Computed values

We ran SevenNet-0 (machine-learned potential) on sphalerite (zinc(II) sulfide) and found that its total energy with respect to the P63mc structure is -2.88 meV atom⁻¹.
When NaCl-type gallium(III) nitride is calculated with PET-OMat-S (machine-learned potential) (remark: doubtful: it includes the strain energy of another functional's geometry), the total energy with respect to the P63mc structure is 196.1 meV atom⁻¹.